Calculated properties

We ran HSE06 on FeHfBr6 (C2/c) and found that its calculated bandgap energy is 3.43 eV.